First-principles data

compound & system & method & remark & density of states within about 0.2 eV of the Fermi level [states/eV per atom] \\
\hline
Au-Ag-In compound Au3Ag6In2 & thin (001)-oriented layer, thickness ≈ 10 Å, indices referred to the ordered cell, Cu substituted for the outermost Ag & HSE06 & doubtful & 0.257 \\